Relaxed structures from a DFT study of an O vacancy near the interface of GeO2 on Ge(111)

They can include metastable forms and reference structures, such as a clean host or a free molecule. Learned potentials proposed many of the starting structures, and made any amorphous part.

A periodic cell (Ge119H4O63, charge +1, net moment 1 μB), relaxed in r2SCAN:
186
Lattice="12.0419 0 0 -2.007 10.4286 0 0.332 0.7601 27.855" pbc="T T T"
Ge 4.187 0.223 0.795
Ge 6.17 3.694 0.851
Ge 4.089 7.234 0.865
Ge 11.903 0.315 0.978
Ge 2.072 3.632 0.951
Ge -0.034 7.171 0.965
Ge 10.074 3.77 1.146
Ge 8.126 0.246 1.165
Ge 8.157 7.295 1.214
Ge 0.007 9.574 1.478
Ge 4.131 2.538 1.645
Ge 2.07 6.037 1.588
Ge 6.079 6.05 1.622
Ge 0.044 2.59 1.834
Ge 4.072 9.484 1.79
Ge 8.079 2.58 1.869
Ge 10.088 6.053 1.982
Ge 8.069 9.55 2.05
Ge 4.107 2.554 4.136
Ge 2.065 6.044 4.09
Ge 6.085 6.038 4.123
Ge 0.057 9.555 4.054
Ge 4.082 9.523 4.235
Ge 0.072 2.582 4.271
Ge 8.08 2.599 4.303
Ge 10.105 6.046 4.391
Ge 8.095 9.537 4.437
Ge 4.065 4.886 4.942
Ge 2.087 1.409 5.001
Ge 2.037 8.363 4.96
Ge 6.073 1.411 5.055
Ge 10.093 1.455 5.112
Ge 0.107 4.896 5.069
Ge 8.042 4.917 5.099
Ge 6.055 8.323 5.065
Ge 10.142 8.393 5.1
Ge 4.065 4.89 7.414
Ge 2.082 1.417 7.484
Ge 6.086 1.429 7.504
Ge 10.093 1.455 7.54
Ge 0.103 4.892 7.514
Ge 8.051 4.919 7.549
Ge 6.062 8.344 7.515
Ge 2.054 8.369 7.453
Ge 10.119 8.386 7.559
Ge 8.088 0.246 8.297
Ge 4.083 0.263 8.291
Ge 12.091 0.288 8.332
Ge 2.103 3.733 8.335
Ge 6.026 3.747 8.325
Ge 10.091 3.786 8.3
Ge 0.075 7.199 8.329
Ge 4.042 7.18 8.296
Ge 8.071 7.234 8.372
Ge 10.087 3.799 10.735
Ge 2.102 10.706 10.743
Ge 6.095 10.684 10.747
Ge 12.08 0.304 10.788
Ge 6.019 3.75 10.787
Ge 2.12 3.755 10.818
Ge 0.07 7.195 10.773
Ge 4.061 7.174 10.766
Ge 8.054 7.232 10.851
Ge 8.06 2.603 11.448
Ge 0.069 9.546 11.436
Ge 0.054 2.658 11.534
Ge 4.088 9.495 11.521
Ge 10.08 6.092 11.625
Ge 4.071 2.539 11.74
Ge 6.033 6.039 11.696
Ge 2.059 6.074 11.691
Ge 8.073 9.555 11.681
Ge 8.076 2.637 13.849
Ge 0.074 9.521 13.831
Ge 0.051 2.684 13.969
Ge 4.142 9.478 13.955
Ge 10.051 6.066 14.088
Ge 6.024 5.969 14.2
Ge 2.031 6.105 14.194
Ge 8.063 9.551 14.19
Ge 4.081 2.454 14.287
Ge 1.911 1.337 14.739
Ge 10.058 1.541 14.678
Ge 6.248 1.32 14.781
Ge 8.078 4.846 14.841
Ge 10.162 8.418 14.75
Ge 2.074 8.526 14.801
Ge 3.949 4.789 15.012
Ge -0.009 4.956 14.952
Ge 6.059 8.301 14.956
O 6.965 0.812 16.35
H 8.233 4.678 16.348
O 1.269 1.136 16.442
O 9.96 2.138 16.366
O 10.654 8.609 16.517
O 2.121 9.243 16.495
O 3.738 4.707 16.805
O 6.102 8.28 16.755
Ge -1.314 10.16 17.281
Ge 0.145 5.416 17.391
O 1.064 6.949 17.432
O 6.349 5.612 17.763
Ge 5.405 7.119 17.927
Ge 1.446 8.539 17.93
Ge 7.055 1.272 18.013
Ge 10.217 1.543 17.963
O 9.211 10.505 18.044
O 6.29 2.839 18.116
Ge 2.943 4.045 18.198
O 1.226 4.279 18.212
O 3.215 2.301 18.362
O 10.838 5.886 18.381
O 0.152 9.904 18.426
O 8.667 1.218 18.681
O 11.111 2.806 18.773
Ge 6.815 4.33 18.851
O 4.168 10.483 18.873
O 8.554 4.313 18.959
Ge 2.612 1.056 19.416
O 8.602 7.142 19.412
O 2.389 8.475 19.386
O 3.627 4.931 19.54
Ge 9.531 5.664 19.494
O 5.769 7.694 19.561
Ge 3.176 9.873 20.135
O 1.099 1.324 20.178
Ge 11.846 2.509 20.338
Ge 7.323 7.879 20.348
O 7.641 9.588 20.349
O 3.866 0.562 20.486
O 6.201 4.362 20.492
Ge 4.542 4.619 20.992
O 0.457 3.933 21.072
O 10.06 5.371 21.117
O 10.527 1.825 21.237
O 4.05 9.528 21.567
O 0.51 6.679 21.677
Ge 7.917 10.674 21.674
O 3.878 3.251 21.852
Ge -0.442 5.2 21.933
O 7.26 7.101 21.921
O 4.543 6.019 22.014
O 0.301 9.485 22.532
O 6.426 10.86 22.549
O 9.236 9.946 22.564
Ge 5.908 6.642 22.925
Ge 0.846 7.858 22.916
Ge 3.9 9.004 23.238
O 2.042 1.767 23.311
O 2.534 7.919 23.321
H 11.376 4.838 23.377
H 8.601 0.744 23.45
Ge 3.314 2.958 23.48
O 5.284 8.064 23.722
Ge 0.036 10.551 23.909
O 6.393 5.398 24.082
O 2.671 4.425 24.187
O -0.122 7.431 24.31
Ge 9.139 9.782 24.284
O 3.959 10.355 24.346
O 8.652 8.142 24.543
O 4.578 2.396 24.561
O -1.34 10.199 24.897
O 7.988 10.936 24.911
O 1.28 10.299 25.113
Ge 4.76 0.79 25.273
O 9.918 3.125 25.758
Ge 2.878 5.046 25.811
Ge 6.151 5.457 25.825
Ge 0.389 6.77 25.832
O -0.176 5.119 25.921
O 9.191 5.797 25.876
O 2.121 6.616 25.941
Ge 8.439 7.35 26.067
O 4.483 5.49 26.275
Ge 10.106 1.492 26.353
O 6.745 7.019 26.357
Ge 10.301 4.626 26.586
O 6.821 4.254 26.92
O 5.144 0.94 26.951
O 11.659 1.333 27.149
O 2.315 3.955 27.05
O -0.176 7.818 27.087
O 8.7 0.979 27.249
H 4.406 8.147 27.204
O 8.904 8.422 27.346

A periodic cell (Ge119H4O63, charge +2), relaxed in r2SCAN:
186
Lattice="12.0419 0 0 -2.007 10.4286 0 0.332 0.7601 27.855" pbc="T T T"
Ge 4.215 0.214 0.765
Ge 6.201 3.686 0.791
Ge 4.12 7.228 0.839
Ge 2.108 3.626 0.914
Ge 11.92 0.311 0.963
Ge -0.009 7.155 0.956
Ge 10.108 3.76 1.107
Ge 8.15 0.247 1.155
Ge 8.189 7.284 1.186
Ge 0.042 9.558 1.467
Ge 4.176 2.524 1.623
Ge 2.114 6.023 1.577
Ge 6.118 6.031 1.6
Ge 0.086 2.586 1.814
Ge 4.109 9.469 1.783
Ge 8.119 2.582 1.854
Ge 10.123 6.028 1.974
Ge 8.103 9.531 2.044
Ge 0.079 9.532 4.034
Ge 4.134 2.532 4.11
Ge 2.094 6.024 4.072
Ge 6.111 6.016 4.101
Ge 0.099 2.566 4.245
Ge 4.105 9.501 4.223
Ge 8.105 2.586 4.288
Ge 10.122 6.026 4.379
Ge 8.119 9.52 4.426
Ge 4.104 4.856 4.939
Ge 2.123 1.382 4.99
Ge 2.068 8.336 4.96
Ge 6.111 1.387 5.051
Ge 10.134 1.437 5.111
Ge 0.144 4.875 5.06
Ge 8.073 4.895 5.111
Ge 6.092 8.293 5.066
Ge 10.178 8.367 5.101
Ge 4.087 4.853 7.405
Ge 2.073 8.331 7.446
Ge 2.098 1.379 7.468
Ge 6.106 1.397 7.497
Ge 10.126 1.43 7.54
Ge 0.121 4.865 7.502
Ge 6.085 8.309 7.513
Ge 8.069 4.893 7.557
Ge 10.137 8.356 7.559
Ge 2.131 3.691 8.326
Ge 6.058 3.71 8.34
Ge 10.125 3.756 8.318
Ge 4.074 7.139 8.301
Ge 0.104 7.163 8.345
Ge 6.122 10.643 8.294
Ge 2.101 10.651 8.288
Ge 12.131 0.246 8.361
Ge 8.104 7.201 8.399
Ge 6.126 10.648 10.733
Ge 2.108 10.653 10.732
Ge 2.129 3.701 10.798
Ge 6.026 3.711 10.797
Ge 10.104 3.77 10.752
Ge 0.086 7.148 10.788
Ge 4.074 7.12 10.761
Ge 10.104 10.681 10.821
Ge 8.072 7.195 10.879
Ge 8.09 2.56 11.464
Ge 0.117 9.479 11.518
Ge 4.127 9.452 11.497
Ge 0.081 2.606 11.563
Ge 4.092 2.478 11.738
Ge 2.09 6.004 11.698
Ge 6.055 5.994 11.73
Ge 10.113 6.051 11.683
Ge 8.102 9.516 11.723
Ge 8.074 2.599 13.857
Ge 0.125 9.431 13.924
Ge 4.154 9.42 13.905
Ge 0.055 2.649 13.99
Ge 10.073 6.028 14.149
Ge 6.015 5.916 14.231
Ge 2.038 6.009 14.184
Ge 8.079 9.524 14.225
Ge 4.067 2.367 14.261
Ge 10.069 1.517 14.731
Ge 6.261 1.25 14.772
Ge 1.901 1.251 14.788
Ge 8.092 4.802 14.858
Ge 2.177 8.392 14.855
Ge 10.187 8.381 14.851
Ge 3.958 4.676 15.036
Ge 0.022 4.894 15.027
Ge 6.071 8.262 14.966
O 6.91 0.776 16.354
O 1.22 1.079 16.43
O 9.895 2.178 16.373
H 8.208 4.633 16.365
O 10.588 8.592 16.586
O 2.475 8.846 16.557
O 5.987 8.288 16.737
O 3.667 4.49 16.782
Ge -1.343 10.139 17.401
Ge 0.292 5.289 17.473
O 1.544 6.528 17.46
O 6.085 5.663 17.681
Ge 5.238 7.203 17.936
Ge 2.776 7.688 17.88
O 9.066 10.494 17.922
Ge 6.956 1.305 18.012
Ge 10.132 1.544 17.978
O 6.27 2.916 17.963
Ge 2.929 3.858 18.233
O 1.188 3.962 18.226
O 10.949 5.915 18.34
O 3.271 2.168 18.483
O -0.135 10.011 18.646
O 8.563 1.269 18.681
Ge 6.753 4.416 18.717
O 8.498 4.494 18.712
O 11.01 2.785 18.824
O 4.036 10.543 18.861
O 8.562 7.254 19.244
Ge 9.519 5.785 19.336
Ge 2.481 0.979 19.525
O 3.572 4.886 19.509
O 5.733 7.75 19.527
O 2.44 8.372 19.458
Ge 3.09 9.852 20.139
Ge 7.315 7.943 20.266
O 7.611 9.654 20.322
O 1.14 1.569 20.446
Ge 11.769 2.58 20.399
O 6.202 4.385 20.38
O 1.748 10.876 20.582
Ge 4.551 4.603 20.934
O 9.896 5.518 21.003
O 0.268 4.083 21.067
O 10.449 1.885 21.309
O 4.057 9.607 21.553
O 0.366 6.78 21.664
Ge 7.874 10.709 21.679
O 3.962 3.236 21.848
O 7.254 7.146 21.836
Ge -0.646 5.34 21.891
O 4.56 6.014 21.942
O 9.212 9.96 22.535
O 0.233 9.553 22.58
O 6.394 10.815 22.584
Ge 5.913 6.664 22.847
Ge 0.796 7.924 22.894
Ge 3.891 9.017 23.186
H 11.081 5.012 23.326
O 2.496 7.958 23.255
O 2.063 1.847 23.396
H 8.567 0.711 23.481
Ge 3.385 2.984 23.474
O 5.252 8.042 23.685
O 6.413 5.438 24.037
Ge 0.031 10.621 23.953
O 2.79 4.484 24.165
Ge 9.15 9.794 24.248
O -0.109 7.469 24.332
O 3.96 10.312 24.37
O 8.719 8.137 24.517
O 4.638 2.405 24.567
O -1.369 10.276 24.912
O 7.966 10.893 24.926
O 1.267 10.348 25.167
Ge 4.78 0.791 25.261
O 9.953 3.115 25.736
Ge 2.947 5.078 25.792
Ge 6.191 5.487 25.776
Ge 0.438 6.773 25.811
O -0.112 5.114 25.912
O 9.243 5.794 25.862
O 2.17 6.636 25.953
Ge 8.499 7.353 26.035
Ge 10.126 1.481 26.328
O 4.542 5.518 26.308
O 6.808 7.027 26.35
Ge 10.357 4.619 26.542
O 5.186 0.942 26.948
O 6.864 4.269 26.875
O 2.376 3.968 27.023
O -0.146 7.785 27.095
O 11.669 1.348 27.153
H 4.447 8.144 27.179
O 8.724 0.989 27.252
O 8.963 8.41 27.338

A periodic cell (Ge119H4O63, charge +2), relaxed in r2SCAN:
186
Lattice="12.0419 0 0 -2.007 10.4286 0 0.332 0.7601 27.855" pbc="T T T"
Ge 4.218 0.242 0.795
Ge 6.185 3.69 0.866
Ge 4.099 7.231 0.869
Ge 11.929 0.321 0.987
Ge 2.083 3.631 0.996
Ge -0.026 7.17 0.969
Ge 10.096 3.772 1.14
Ge 8.141 0.244 1.17
Ge 8.167 7.293 1.201
Ge 0.034 9.579 1.461
Ge 2.079 6.041 1.598
Ge 6.091 6.049 1.623
Ge 4.149 2.541 1.668
Ge 4.088 9.483 1.788
Ge 0.054 2.589 1.859
Ge 8.102 2.579 1.868
Ge 10.097 6.054 1.981
Ge 8.089 9.548 2.04
Ge 0.078 9.555 4.041
Ge 4.125 2.555 4.15
Ge 2.078 6.048 4.097
Ge 6.1 6.037 4.121
Ge 4.096 9.523 4.231
Ge 0.084 2.58 4.291
Ge 8.099 2.596 4.303
Ge 10.117 6.044 4.39
Ge 8.113 9.534 4.427
Ge 4.079 4.888 4.942
Ge 2.106 1.403 4.999
Ge 6.072 8.326 5.05
Ge 2.052 8.368 4.958
Ge 6.092 1.409 5.053
Ge 10.106 1.447 5.117
Ge 0.12 4.898 5.072
Ge 8.056 4.913 5.094
Ge 10.16 8.393 5.085
Ge 4.082 4.888 7.411
Ge 2.071 8.372 7.449
Ge 2.106 1.408 7.481
Ge 6.103 1.424 7.501
Ge 10.108 1.447 7.547
Ge 0.118 4.891 7.515
Ge 8.065 4.914 7.542
Ge 6.08 8.346 7.496
Ge 10.136 8.387 7.544
Ge 8.099 0.24 8.298
Ge 4.106 0.26 8.301
Ge 12.116 0.284 8.325
Ge 2.12 3.724 8.323
Ge 6.042 3.741 8.317
Ge 10.104 3.781 8.292
Ge 0.088 7.203 8.315
Ge 4.065 7.185 8.272
Ge 8.086 7.232 8.345
Ge 10.098 3.794 10.725
Ge 4.087 7.176 10.735
Ge 6.103 10.674 10.748
Ge 12.115 0.304 10.78
Ge 2.139 3.738 10.803
Ge 6.035 3.738 10.779
Ge 0.079 7.2 10.755
Ge 8.067 7.231 10.819
Ge 2.132 10.702 10.763
Ge 8.074 2.594 11.443
Ge 0.099 9.542 11.449
Ge 0.065 2.657 11.527
Ge 2.083 6.071 11.612
Ge 10.086 6.093 11.595
Ge 4.109 9.473 11.554
Ge 8.1 9.556 11.633
Ge 6.049 6.032 11.662
Ge 4.092 2.54 11.755
Ge 8.091 2.614 13.844
Ge 0.113 9.525 13.853
Ge 0.064 2.695 13.965
Ge 4.157 9.433 14.014
Ge 2.086 6.093 14.085
Ge 10.057 6.08 14.051
Ge 8.109 9.564 14.126
Ge 6.039 5.933 14.166
Ge 4.108 2.453 14.32
Ge 1.926 1.352 14.737
Ge 10.075 1.538 14.678
Ge 10.182 8.428 14.728
Ge 6.273 1.288 14.792
Ge 8.099 4.829 14.815
Ge 0.042 5.016 14.843
Ge 2.078 8.455 14.833
Ge 6.158 8.257 14.891
Ge 3.949 4.8 15.025
O 6.996 0.711 16.348
H 8.202 4.677 16.33
O 1.237 1.16 16.429
O 9.908 2.07 16.384
O 10.624 8.624 16.517
O 2.109 8.884 16.618
O 6.425 8.18 16.729
O 3.577 4.862 16.799
Ge 0.035 5.502 17.267
Ge -1.311 10.179 17.269
O 10.347 5.492 17.708
O 6.213 5.43 17.839
Ge 7.07 1.142 18.014
Ge 10.201 1.493 17.975
O 6.304 2.716 18.102
O 1.068 4.343 18.133
O 0.449 7.024 18.107
Ge 6.515 7.117 18.054
Ge 1.323 8.49 18.103
O 9.237 10.493 18.09
Ge 2.797 4.143 18.173
O 3.129 2.405 18.315
O 0.142 9.99 18.438
O 8.671 1.087 18.712
O 11.022 2.795 18.792
O 4.149 10.378 18.861
Ge 6.716 4.149 18.967
O 8.19 7.062 19.043
Ge 9.433 5.668 19.157
O 8.426 4.254 19.269
Ge 2.593 1.157 19.402
O 5.835 7.816 19.513
O 2.287 8.503 19.541
O 3.414 4.991 19.57
O 1.119 1.468 20.232
Ge 3.133 9.912 20.169
Ge 11.799 2.576 20.341
O 3.891 0.699 20.436
O 5.967 4.182 20.525
Ge 7.304 7.929 20.495
O 7.936 9.515 20.473
O 10.224 6.094 20.614
O 0.254 4.096 20.995
Ge 4.334 4.617 20.996
O 10.533 1.847 21.286
O 4.032 9.63 21.601
Ge -0.571 5.476 21.722
O 0.642 6.748 21.694
Ge 8.087 10.678 21.794
O 3.626 3.29 21.865
O 7.278 6.922 21.893
O 4.509 6.052 21.959
O 0.417 9.539 22.606
O 6.543 10.709 22.584
O 9.437 10.039 22.683
Ge 5.867 6.573 22.932
Ge 0.943 7.899 22.966
H 10.844 5.155 23.054
Ge 3.961 9.044 23.259
O 2.628 7.929 23.386
O 1.977 1.77 23.481
Ge 3.256 2.96 23.542
H 6.64 10.981 23.511
O 5.381 8.091 23.626
Ge 0.087 10.541 24.023
O 6.318 5.33 24.079
O 2.689 4.451 24.247
O -0.069 7.439 24.311
Ge 9.241 9.765 24.394
O 4.06 10.362 24.4
O 4.622 2.384 24.482
O 8.696 8.128 24.528
O 8.05 10.908 24.949
O -1.239 10.098 25.049
O 1.378 10.3 25.176
Ge 4.84 0.824 25.288
O 9.924 3.115 25.749
Ge 6.143 5.429 25.841
Ge 0.394 6.762 25.845
O -0.175 5.112 25.869
Ge 2.875 5.056 25.876
O 9.186 5.766 25.858
O 2.125 6.627 25.998
Ge 8.446 7.322 26.048
O 4.487 5.491 26.328
O 6.742 7.012 26.287
Ge 10.122 1.497 26.376
Ge 10.32 4.615 26.573
O 6.834 4.243 26.93
O 5.208 1.061 26.957
O 2.307 3.952 27.094
O -0.207 7.784 27.101
O 11.678 1.36 27.162
H 4.415 8.146 27.207
O 8.709 0.977 27.251
O 8.894 8.408 27.322

A periodic cell (Ge119H4O63), relaxed in r2SCAN:
186
Lattice="12.0419 0 0 -2.007 10.4286 0 0.332 0.7601 27.855" pbc="T T T"
Ge 4.199 0.22 0.795
Ge 6.188 3.696 0.829
Ge 2.092 3.633 0.947
Ge 4.107 7.235 0.866
Ge 11.919 0.315 0.983
Ge -0.015 7.168 0.964
Ge 10.091 3.768 1.149
Ge 8.143 0.247 1.173
Ge 8.175 7.294 1.212
Ge 0.022 9.571 1.486
Ge 4.152 2.538 1.639
Ge 2.089 6.036 1.592
Ge 6.097 6.048 1.62
Ge 0.064 2.591 1.836
Ge 4.087 9.485 1.794
Ge 8.091 2.584 1.867
Ge 10.106 6.052 1.983
Ge 8.086 9.547 2.056
Ge 4.128 2.556 4.133
Ge 2.084 6.044 4.093
Ge 6.104 6.038 4.123
Ge 0.075 9.554 4.062
Ge 4.099 9.525 4.239
Ge 0.091 2.583 4.273
Ge 8.096 2.601 4.302
Ge 10.123 6.047 4.393
Ge 8.113 9.537 4.443
Ge 4.085 4.887 4.948
Ge 2.109 1.412 5.005
Ge 2.055 8.363 4.968
Ge 6.091 1.414 5.06
Ge 10.11 1.457 5.114
Ge 0.125 4.897 5.075
Ge 8.06 4.918 5.104
Ge 6.071 8.324 5.072
Ge 10.16 8.392 5.11
Ge 4.085 4.893 7.421
Ge 2.105 1.422 7.488
Ge 6.104 1.435 7.509
Ge 10.11 1.458 7.543
Ge 0.121 4.894 7.519
Ge 6.078 8.347 7.523
Ge 2.075 8.369 7.46
Ge 8.069 4.922 7.554
Ge 10.137 8.388 7.57
Ge 4.104 0.264 8.297
Ge 8.104 0.251 8.307
Ge 12.113 0.294 8.333
Ge 2.121 3.739 8.345
Ge 6.046 3.752 8.339
Ge 10.109 3.788 8.309
Ge 0.095 7.2 8.341
Ge 4.061 7.181 8.312
Ge 8.087 7.236 8.383
Ge 10.103 3.802 10.745
Ge 2.127 10.705 10.748
Ge 12.103 0.313 10.785
Ge 2.139 3.763 10.829
Ge 6.037 3.763 10.803
Ge 0.093 7.197 10.786
Ge 4.085 7.175 10.784
Ge 6.109 10.689 10.757
Ge 8.063 7.234 10.861
Ge 0.089 9.552 11.437
Ge 8.074 2.609 11.464
Ge 0.073 2.664 11.546
Ge 4.108 9.493 11.546
Ge 10.095 6.099 11.628
Ge 4.089 2.538 11.74
Ge 6.048 6.044 11.743
Ge 2.083 6.079 11.719
Ge 8.097 9.565 11.672
Ge 0.104 9.528 13.829
Ge 8.086 2.649 13.867
Ge 0.069 2.698 13.983
Ge 4.195 9.468 13.982
Ge 10.058 6.076 14.086
Ge 2.055 6.119 14.231
Ge 8.093 9.566 14.167
Ge 4.096 2.472 14.277
Ge 6.042 6.014 14.263
Ge 1.929 1.341 14.744
Ge 10.075 1.548 14.672
Ge 10.184 8.432 14.734
Ge 6.249 1.32 14.773
Ge 2.104 8.544 14.812
Ge 8.088 4.86 14.86
Ge 3.972 4.794 15.049
Ge -0.001 4.976 14.952
Ge 6.134 8.348 15.044
O 6.918 0.782 16.348
O 1.273 1.121 16.436
O 9.96 2.12 16.365
H 8.284 4.691 16.361
O 10.661 8.605 16.5
O 2.054 9.281 16.494
O 3.708 4.477 16.791
O 6.272 8.344 16.785
Ge -1.313 10.148 17.284
Ge 0.124 5.427 17.389
O 1.069 6.942 17.444
O 6.242 5.7 17.689
Ge 5.119 7.222 17.808
Ge 1.462 8.53 17.939
Ge 7.012 1.317 17.993
Ge 10.184 1.508 17.962
O 6.292 2.899 17.98
O 9.203 10.489 18.03
Ge 2.882 3.991 18.223
O 1.167 4.243 18.183
O 3.15 2.254 18.445
O 10.819 5.893 18.374
O 0.121 9.882 18.454
O 8.622 1.21 18.663
Ge 6.741 4.428 18.718
O 11.059 2.768 18.797
O 8.488 4.367 18.895
O 4.054 10.611 18.894
O 8.609 7.205 19.397
O 2.358 8.495 19.421
Ge 2.547 1.008 19.489
Ge 9.472 5.695 19.453
O 5.69 7.702 19.502
O 3.49 4.898 19.581
O 1.026 1.281 20.238
Ge 7.232 7.889 20.244
Ge 3.144 9.897 20.156
O 7.594 9.603 20.322
Ge 11.781 2.482 20.366
O 6.15 4.34 20.385
O 1.786 10.947 20.573
Ge 4.526 4.603 20.95
O 0.403 3.911 21.085
O 10.009 5.359 21.073
O 10.463 1.822 21.286
O 4.047 9.553 21.572
O 0.465 6.669 21.665
Ge 7.87 10.646 21.666
O 3.913 3.225 21.851
Ge -0.508 5.197 21.904
O 7.228 7.125 21.854
O 4.531 5.972 22.017
O 0.255 9.467 22.536
O 9.212 9.936 22.549
O 6.4 10.801 22.586
Ge 5.912 6.634 22.872
Ge 0.821 7.844 22.898
Ge 3.894 8.985 23.224
O 2.051 1.761 23.315
O 2.511 7.917 23.288
H 11.296 4.859 23.352
H 8.589 0.711 23.475
Ge 3.334 2.945 23.466
O 5.258 8.023 23.715
Ge 0.027 10.545 23.906
O 6.426 5.415 24.061
O 2.686 4.407 24.185
O -0.121 7.415 24.314
Ge 9.131 9.779 24.264
O 3.952 10.312 24.366
O 8.66 8.136 24.539
O 4.584 2.374 24.566
O -1.356 10.209 24.891
O 7.985 10.924 24.922
O 1.267 10.284 25.114
Ge 4.753 0.766 25.27
O 9.934 3.121 25.765
Ge 2.9 5.038 25.799
Ge 6.17 5.464 25.796
Ge 0.41 6.762 25.828
O -0.15 5.111 25.941
O 9.22 5.8 25.878
O 2.143 6.609 25.932
Ge 8.456 7.349 26.062
O 4.505 5.484 26.263
Ge 10.121 1.485 26.355
O 6.765 7.015 26.363
Ge 10.32 4.623 26.589
O 6.84 4.261 26.9
O 5.14 0.917 26.95
O 2.341 3.955 27.049
O -0.147 7.815 27.086
O 11.672 1.333 27.155
H 4.421 8.147 27.204
O 8.715 0.98 27.258
O 8.923 8.42 27.345

A periodic cell (Ge119H4O63, charge +1, net moment 1 μB), relaxed in r2SCAN:
186
Lattice="12.0419 0 0 -2.007 10.4286 0 0.332 0.7601 27.855" pbc="T T T"
Ge 4.218 0.211 0.781
Ge 6.203 3.687 0.801
Ge 2.11 3.625 0.927
Ge 4.121 7.227 0.853
Ge 11.926 0.306 0.974
Ge -0.004 7.154 0.965
Ge 10.111 3.758 1.123
Ge 8.152 0.242 1.167
Ge 8.19 7.282 1.199
Ge 0.039 9.558 1.471
Ge 4.172 2.526 1.626
Ge 2.109 6.023 1.584
Ge 6.114 6.033 1.606
Ge 0.084 2.582 1.822
Ge 4.104 9.47 1.791
Ge 8.113 2.579 1.857
Ge 10.12 6.032 1.98
Ge 8.099 9.532 2.049
Ge 0.082 9.531 4.044
Ge 4.137 2.531 4.117
Ge 2.094 6.021 4.081
Ge 6.113 6.014 4.108
Ge 4.108 9.499 4.233
Ge 0.102 2.564 4.256
Ge 8.107 2.583 4.294
Ge 10.127 6.024 4.386
Ge 8.121 9.517 4.434
Ge 4.099 4.858 4.939
Ge 2.12 1.383 4.993
Ge 2.065 8.337 4.962
Ge 6.106 1.388 5.053
Ge 10.13 1.435 5.112
Ge 0.139 4.874 5.067
Ge 8.071 4.895 5.108
Ge 6.088 8.295 5.067
Ge 10.173 8.367 5.104
Ge 4.088 4.852 7.407
Ge 2.102 1.379 7.473
Ge 6.108 1.396 7.502
Ge 10.128 1.427 7.543
Ge 0.124 4.864 7.51
Ge 2.074 8.332 7.451
Ge 6.088 8.308 7.516
Ge 8.072 4.891 7.557
Ge 10.141 8.354 7.563
Ge 2.128 3.692 8.329
Ge 6.054 3.712 8.335
Ge 10.121 3.756 8.315
Ge 4.071 7.14 8.298
Ge 0.101 7.165 8.347
Ge 6.119 10.643 8.293
Ge 2.099 10.652 8.29
Ge 12.129 0.247 8.359
Ge 8.101 7.2 8.396
Ge 6.129 10.646 10.735
Ge 2.113 10.653 10.737
Ge 2.133 3.7 10.804
Ge 6.03 3.71 10.794
Ge 10.106 3.767 10.75
Ge 0.089 7.149 10.792
Ge 4.077 7.122 10.761
Ge 10.11 10.679 10.822
Ge 8.075 7.193 10.878
Ge 8.085 2.562 11.456
Ge 0.115 9.483 11.516
Ge 4.124 9.454 11.493
Ge 0.076 2.608 11.556
Ge 4.09 2.481 11.736
Ge 2.088 6.007 11.693
Ge 6.051 5.994 11.721
Ge 10.109 6.051 11.676
Ge 8.1 9.517 11.716
Ge 8.075 2.593 13.851
Ge 0.128 9.432 13.925
Ge 4.157 9.422 13.905
Ge 0.058 2.643 13.986
Ge 10.072 6.029 14.144
Ge 6.016 5.917 14.225
Ge 2.044 6.011 14.181
Ge 8.083 9.522 14.221
Ge 4.07 2.369 14.264
Ge 10.063 1.518 14.716
Ge 1.899 1.257 14.778
Ge 6.251 1.255 14.762
Ge 8.085 4.802 14.845
Ge 2.172 8.396 14.845
Ge 10.181 8.384 14.841
Ge 3.953 4.681 15.026
Ge 0.017 4.897 15.009
Ge 6.067 8.265 14.952
O 6.913 0.779 16.346
O 1.225 1.078 16.43
O 9.901 2.175 16.368
H 8.206 4.628 16.352
O 10.587 8.589 16.582
O 2.467 8.842 16.557
O 5.998 8.286 16.731
O 3.68 4.498 16.784
Ge -1.337 10.136 17.391
Ge 0.292 5.282 17.457
O 1.55 6.516 17.48
O 6.093 5.665 17.687
Ge 5.245 7.206 17.925
Ge 2.78 7.684 17.872
O 9.079 10.495 17.936
Ge 6.963 1.303 18.001
Ge 10.138 1.541 17.968
O 6.273 2.913 17.972
Ge 2.93 3.859 18.222
O 1.188 3.952 18.213
O 10.959 5.907 18.349
O 3.279 2.169 18.476
O -0.131 10.007 18.641
O 8.57 1.265 18.675
Ge 6.756 4.414 18.719
O 8.501 4.491 18.724
O 11.005 2.787 18.824
O 4.047 10.543 18.861
O 8.571 7.254 19.25
Ge 9.526 5.783 19.337
Ge 2.486 0.978 19.512
O 3.564 4.879 19.512
O 5.737 7.752 19.522
O 2.453 8.369 19.456
Ge 3.095 9.851 20.132
Ge 7.316 7.94 20.265
O 7.613 9.651 20.33
O 1.149 1.573 20.438
Ge 11.775 2.578 20.39
O 6.2 4.384 20.382
O 1.751 10.875 20.573
Ge 4.549 4.6 20.932
O 9.9 5.519 21.007
O 0.272 4.08 21.066
O 10.463 1.881 21.311
O 4.058 9.615 21.552
O 0.37 6.777 21.667
Ge 7.881 10.708 21.683
O 7.251 7.14 21.834
O 3.968 3.235 21.855
Ge -0.64 5.336 21.892
O 4.556 6.013 21.939
O 9.213 9.958 22.546
O 0.233 9.55 22.578
O 6.401 10.826 22.588
Ge 5.91 6.659 22.847
Ge 0.797 7.923 22.898
O 2.499 7.96 23.249
Ge 3.891 9.021 23.184
H 11.09 5.007 23.328
O 2.066 1.844 23.394
H 8.58 0.711 23.488
Ge 3.386 2.983 23.479
O 5.254 8.045 23.677
O 6.405 5.434 24.036
Ge 0.033 10.618 23.952
O 2.786 4.479 24.169
O -0.11 7.473 24.334
Ge 9.151 9.795 24.261
O 3.962 10.314 24.369
O 8.726 8.137 24.525
O 4.638 2.401 24.572
O -1.364 10.279 24.915
O 7.969 10.897 24.933
O 1.272 10.34 25.16
Ge 4.783 0.788 25.271
O 9.955 3.115 25.744
Ge 2.94 5.077 25.798
Ge 6.187 5.486 25.779
Ge 0.431 6.774 25.818
O -0.122 5.116 25.908
O 9.239 5.792 25.869
O 2.164 6.637 25.943
Ge 8.497 7.352 26.045
Ge 10.123 1.482 26.344
O 4.536 5.524 26.299
O 6.801 7.032 26.338
Ge 10.354 4.619 26.558
O 6.859 4.271 26.877
O 5.185 0.933 26.954
O 2.369 3.972 27.028
O -0.149 7.788 27.099
O 11.669 1.343 27.16
H 4.439 8.146 27.193
O 8.717 0.991 27.257
O 8.954 8.413 27.343
